DFT-HSE06 predicts that CuNiZn2 in P4/mmm, tetragonal has an electronic DOS in a window of about ±0.2 eV centered on the Fermi energy of 0.319 states/eV per atom and a mean carrier speed at the Fermi energy of 8.318 10⁵ m/s.
DFT-r2SCAN predicts that LaIrP in P6_3/mmc, hexagonal has an intraband plasma frequency ωp (isotropic average) of 4.636 eV, a free-carrier plasma energy in the ab plane of 5.307 eV, a bare c-axis plasma frequency ωp,c of 2.856 eV, a (ρλ)_avg over directions of 11.88 10⁻¹⁶ Ω m², an in-plane ρλ product of 9.750 10⁻¹⁶ Ω m² and a ρ0λ along c of 21.06 10⁻¹⁶ Ω m².
DFT-r2SCAN gives Ga3AlN3Sb in Cm (-2.4% biaxial strain in the (001) plane) (remark: without LO-TO splitting) a top zone-centre optical mode of 608 cm⁻¹.
r2SCAN+D3(BJ) predicts that RbInC2O6 in R-3 has a lowest zone-center optical phonon frequency (negative if imaginary) of 75.89 cm⁻¹, an average high-frequency dielectric constant of 2.601, a long-wavelength refractive index n∞ averaged over polarisation directions of 1.613 and a refractive index difference ne − no of -0.202.
DFT-r2SCAN predicts that YCo3NiSn in P2/m has a calculated bandgap energy of 0.00 eV.
optB88-vdW gives Cs2InAs in Amm2, orthorhombic (remark: without LO-TO splitting) a top zone-centre optical mode of 174 cm⁻¹.
DFT-HSE06 predicts that CaCrF6 in R-3, rhombohedral has a net spin moment of 0.25 μ_B/atom.
PET-MAD-S 1.6 (machine-learned potential) gives Pt7In in Fm-3m a GH of 46.69 GPa, a Young's modulus (Voigt–Reuss–Hill average) of 130.2 GPa, a C11 of 253.0 GPa, a C12 of 181.8 GPa, a C44 of 55.96 GPa and a VRH Poisson's ratio of 0.394.
SevenNet-0 (machine-learned potential) predicts that Hf2VRh9 in P-3m1, trigonal has a polycrystalline transverse sound velocity of 2.197 km/s and an elastic Debye temperature θD of 299.9 K.
PET-OMAD-S (machine-learned potential) gives MgAu2Al in P4/mmm a mean atomic volume of 16.5 Å3/atom.
optPBE-vdW gives RbGaAsH in P3m1, trigonal a me* of 0.06 m₀.
MACE-MPA-0 (machine-learned potential) gives Sr3GaO in Pm-3m, cubic a speed of sound (longitudinal, polycrystalline) of 4.100 km/s, a polycrystalline transverse sound velocity of 2.483 km/s and an elastic Debye temperature θD of 272.2 K.
PET-MAD-S 1.6+D3(BJ) (machine-learned potential) predicts that Sn2GeSSe5 in P3m1, trigonal has a GH of 17.87 GPa, a Young's modulus (Voigt–Reuss–Hill average) of 46.31 GPa, a C11 of 105.0 GPa, a C12 of 46.47 GPa, a C13 of 14.55 GPa and a C33 of 37.59 GPa.
DFT-PBEsol gives CdZn3W4O16 in P2 a mean atomic volume of 11.3 Å3/atom.
PBEsol+SOC predicts that CrSe in P6_3/mmc, hexagonal has a net spin moment of 1.65 μ_B/atom.
DFT-PBEsol gives CsSbN in C2/m, monoclinic a mean atomic volume of 35.3 Å3/atom.
PET-OMat-S (machine-learned potential) predicts that SrMg3Cd2 in P6/mmm, hexagonal has a bulk modulus B of 33 GPa.
DFT-PBEsol gives hcp Hf in P6_3/mmc, hexagonal (+1% biaxial strain in the (10-10) plane) (remark: without LO-TO splitting) a top zone-centre optical mode of 96 cm⁻¹.
AK13 predicts that Sr3AlO4F in I4/mcm, tetragonal has a calculated bandgap energy of 6.16 eV.
TASK gives ReO3-type WO3 (+4.5% shear strain between [001] and [110]) a calculated Eg (direct) of 2.313 eV. Experiment gives unstrained WO3 (P21/c) a smallest direct gap of 3.5 eV (direct optical gap, photoelectrochemical).
MACE-MPA-0 (machine-learned potential) gives RhPtNiAl3 in P3m1, trigonal (-3% biaxial strain in the (0001) plane) a mean atomic volume of 13.1 Å3/atom.
DFT-r2SCAN gives TiTa2Si6 in C222 a ΔEf of -0.50 eV/atom.
AFQMC predicts that CaF2 in Fm-3m has a crystal binding energy relative to isolated atoms of 5.450 eV/atom. In the lab, CaF2 (Fm-3m) shows a cohesive energy of 1548 kJ/mol (298 K, enthalpy of atomization at 25 C).
DFT-PBEsol gives Ca2Pd3As in R-3m, rhombohedral a mean atomic volume of 18.3 Å3/atom.